Simulation summary

We ran r²SCAN on tetragonal AsMn4NaS3 [P4mm] and found that its formation energy from the elements is -0.9 eV/atom.
We ran r²SCAN on Ta3VCoOs3 [R-3m] and found that its formation energy from the elements is -0.3 eV/atom.
We ran r2SCAN+rVV10 on cubic Cu3HfLiS4 [P-43m] and found that its formation energy from the elements is -0.9 eV/atom.
We ran HSE on LiFeSe2 [I-42d] and found that its formation energy from the elements is -0.8 eV/atom.
When SrCaFe2O6 [Imm2] is calculated with r2SCAN+U, the formation energy from the elements is -2.2 eV/atom.
When monoclinic GaK3Sn3Sr [Cc] is calculated with r²SCAN, the formation energy from the elements is -0.4 eV/atom.
When cubic BBiLu3 [Pm-3m] is calculated with r²SCAN, the formation energy from the elements is -0.6 eV/atom.
When tetragonal ErGa4V2 [I4/mmm] is calculated with GGA-PBE, the formation energy from the elements is -0.4 eV/atom.
We ran r²SCAN on SrPt2Si2 [I4/mmm] and found that its formation energy from the elements is -0.9 eV/atom.
When trigonal F6Ni2Sr [P-31m] is calculated with r2SCAN+rVV10, the formation energy from the elements is -2.9 eV/atom.
We ran r²SCAN on rhombohedral La2O12Rb3Ta3 [R3m] and found that its formation energy from the elements is -3.0 eV/atom.
We ran r2SCAN+rVV10 on monoclinic hafnium triselenide (HfSe3) [P2_1/m] and found that its formation energy from the elements is -1.2 eV/atom.
When hexagonal CuLiPt2 [P6_3/mmc] is calculated with r²SCAN, the formation energy from the elements is -0.4 eV/atom.
We ran r²SCAN on trigonal AlB2O6Sc [P312] and found that its formation energy from the elements is -3.0 eV/atom.
When MnGaSi [P4/nmm] is calculated with r²SCAN, the formation energy from the elements is -0.1 eV/atom.
We ran r2SCAN+rVV10 on LuZn2PS2 [P63mc] and found that its formation energy from the elements is -1.2 eV/atom.